DFT results

ωB97M-V//ωB97X-D3(BJ) gives gaseous RuOI2 (name: diiodooxoruthenium) (remark: not checked against measurements; spin-contaminated; probably a little low, as the bonds to iodine come out too short) an anion vertical detachment energy of 3.41 eV. transition-state theory on HSE06-D3(BJ)//r2SCAN+rVV10 predicts that the reaction O-H* + PH2(tBu) → O-PH(tBu)* + H2 (PH2(tBu) = (tert-butyl)phosphine) on amorphous SiO2 with 4.1 OH per nm² (1.45 nm² cell, gas at 10 Pa) (remark: r2SCAN+rVV10 missed its lab check on sticking probabilities; one patch of a glass that a learned potential made; the slab has a lower form; with estimated vibrations) has a log10 of the net rate per site in s⁻¹, ignoring competing reactions (150 °C) of -24.8, a log10 of the net rate per site in s⁻¹, ignoring competing reactions (250 °C) of -20.4, a log10 of the net rate per site in s⁻¹, ignoring competing reactions (350 °C) of -17.3 and a log10 of the net rate per site in s⁻¹, ignoring competing reactions (450 °C) of -15.0. DD-PBE0 gives a peroxo species hosting self-trapped holes (charge state +2) in amorphous In-Ga-Zn-O (cation composition 1:3:2) (on atoms within a few Å of an O site at the top of the valence band, originally bonded to Ga at 1.84 Å, Ga at 1.86 Å, Zn at 1.97 Å, Fermi level at the conduction band minimum, against the perfect film) (remark: a learned potential made the glass; not checked against measurements, and a related check on crystals missed; one site in one model) a formation energy (charge +2) of 5.07 eV. PBEsol on r2SCAN+rVV10 geometries gives a slab model of the tetragonal HfO2 (001) surface (P42/nmc, free-standing, 8 cation layers) (indexed on a 3.6 × 3.6 × 5.2 Å cell, with 2 H2O taken up on each face per 25 Å² cell) (remark: the same calculation in r2SCAN+rVV10 missed its lab check; it may have no barrier to the lower form; only metastable) a surface energy (mean of both faces, relative to the crystal and free H2O at 0 K) of 0.1 J/m² and an energy change from the bare film (per H2O taken up, negative if favorable) of -1.082 eV. CCSD(T)//ωB97X-D3(BJ) predicts that GeHFCl → GeHCl + F (gas phase) (remark: not checked against measurements) has a bond dissociation energy at 0 K of 3.81 eV. RPBE//r2SCAN+rVV10 gives the removal of one surface atom as H2O(g) on initially bare amorphous Al2O3 surface at an adsorbed HF coverage of 2.7 nm⁻² (1.11 nm² cell) (remark: not checked against measurements; a rebuilt layer, which a real surface needn't reach; an upper bound; one patch of a glass that a learned potential made) a removal energy (at the easiest site found, with any ligands taken from the surface) of 2.45 eV. optB88-vdW//rev-vdW-DF2 predicts that the reaction SiH4* → SiH3* + H* on Si-terminated NiSi2(111) (remark: the same calculation in rev-vdW-DF2 missed its lab check) has an activation barrier from the adsorbed reactant of 0.89 eV and an energy of the transition state relative to the gas-phase reactant of 0.63 eV. DFT (r2SCAN) gives V_O near the a-HfO2/a-InGa3Zn2O8 interface (0.7 Å into the amorphous InGa3Zn2O8 from interface 2, total charge +1, reaction: H in the O vacancy → the vacancy + H on a nearby anion) (remark: one path at one site in one model; may include a change elsewhere in the stack; the products have a lower arrangement; only H's modes are counted; not checked against measurements) a zero-point correction to the forward barrier (with hydrogen) of -0.050 eV, a zero-point correction to the forward barrier (with deuterium) of -0.035 eV, a zero-point correction to the reverse barrier (with hydrogen) of -0.142 eV, a zero-point correction to the reverse barrier (with deuterium) of -0.101 eV, a zero-point correction to the reaction energy (with hydrogen) of 0.092 eV and a zero-point correction to the reaction energy (with deuterium) of 0.065 eV. PBEsol at r2SCAN's lattice predicts that Li incorporated on the In sublattice (Li_{In}) in cubic In2O3 (charge -2, C2 symmetry) has a mean distance from Li to 2 O neighbours (for the defect's Li) of 2.061 Å. rev-vdW-DF2 predicts that Mo(cyclo[CCHCHCHCHCH]) adsorbed on Si-terminated Mo5Si3(110) has a shortest bond from adsorbate Mo to surface Si of 2.44 Å, a shortest bond from adsorbate Mo to surface Mo of 2.81 Å, a shortest bond from adsorbate C to surface Mo of 2.27 Å, a longest Mo-C bond length within the adsorbate of 2.36 Å and a longest C-C bond length within the adsorbate of 1.45 Å. optB88-vdW//rev-vdW-DF2 predicts that Co(cyclo[CCHCHCHCH])(CO)2 adsorbed on Co/Si-terminated CoSi2(110) (remark: the same calculation in rev-vdW-DF2 missed its lab check) has a formation energy (against Co(s), CH4(g), H2O(g) and H2(g)) of 7.54 eV. r2SCAN+rVV10 gives a surface N atom (bonded to H and Si, and to Si of the adsorbate; 1.1 Å below the adsorbate-free surface's top heavy atom) beside intact adsorbed SiCl4 on NH2/NH-terminated a-Si3N4 (4.3 NH2 nm⁻², 4.3 NH nm⁻²) (coverage 0.86 per nm²) (remark: one small patch, and a learned potential made the glass; the surface is metastable, as it has a lower form; a bond of the surface opens) a bond length N-H of 1.01 Å, a bond length N-Si of 1.72 Å and a bond length N-Si (to the adsorbate) of 1.72 Å. transition-state theory on rev-vdW-DF2//r2SCAN+rVV10 gives the reaction O-HfCl3* + H2O → O-HfCl2(OH)* + HCl (co-reactant's ligand exchange; following O-H* + HfCl4 → O-HfCl3* + HCl; the grafted Hf is bonded to two O and one OH of the surface) on a-Ta2O5 with 4.7 OH/nm² (1.27 nm² cell) (remark: r2SCAN+rVV10 missed its lab check on barriers; a lower path may exist; one patch of a glass that a learned potential made; other bonds change too; the barrier may be largely the molecule's release from another site; the products lie above the transition state) a log10 of the rate of crossing the barrier in s⁻¹ (from the gas at 1 Torr, per free site, 100 °C) of 2.3, a log10 of the rate of crossing the barrier in s⁻¹ (from the gas at 1 Torr, per free site, 200 °C) of 2.3, a log10 of the rate of crossing the barrier in s⁻¹ (from the gas at 1 Torr, per free site, 300 °C) of 2.3, a log10 of the rate of crossing the barrier in s⁻¹ (from the gas at 1 Torr, per free site, 400 °C) of 2.3, a log10 of the rate constant of crossing the barrier in s⁻¹ (from the adsorbed state, 100 °C) of 3.1 and a log10 of the rate constant of crossing the barrier in s⁻¹ (from the adsorbed state, 200 °C) of 5.1. r2SCAN+rVV10 gives rutile-phase TiO2 with 2 substitutional Ge on the Ti sublattice per 8-formula-unit supercell (one quasi-random cell, stress-free, space group Cm, the ideal rutile cell's axes a ≤ b) (remark: not checked against measurements; from finite fields, so perhaps 2-3% low) an optical permittivity along a of 5.74, an optical permittivity along b of 5.74 and an optical permittivity along c of 6.72. ωB97M-V/SMD//B3LYP-D4 with 12 explicit outer waters gives the aqueous equilibrium [Sb(OH)3] + C2H2O4 ⇌ [Sb(C2O4)(OH)(H2O)] + H2O (ligand, in any protonation state: oxalate) (remark: not checked against measurements, and ωB97M-V/SMD's mean absolute error on binding constants is 1.8 log units) a log10 of the equilibrium constant at 25 °C of 6.9 and a standard Gibbs energy of reaction at 25 °C of -39.4 kJ/mol. DFT (LDA) gives AlN in the flat-layer P6_3/mmc-type hexagonal structure (planarity imposed), 8.33% of cation sites occupied by Gd (clamped to the wurtzite phase's (0001) plane at -2% biaxial strain, one quasi-random Al44Gd4N48 cell) (remark: not checked against measurements) a lattice constant a of 3.088 Å and a lattice constant c of 4.627 Å.